| crystal | case | method | remark | 298 K reaction enthalpy [kJ/mol] |
|---|---|---|---|---|
| the gas-phase ligand exchange MoF5 + AlCl3 → MoClF4 + AlCl2F | - | CCSD(T)//ωB97X-D3(BJ) | not checked against measurements | -34.4 |
| gas-phase reaction Mo(MeCp)(CO)(NO) + Si(OH)2(OSiH3)2 → MoH(OSi(OH)(OSiH3)2)(MeCp)(CO)(NO) | second reactant: a molecular model of a geminal silanol; surface modeled: silica | r2SCAN-D4//ωB97X-D3(BJ) | not checked against measurements | -136.1 |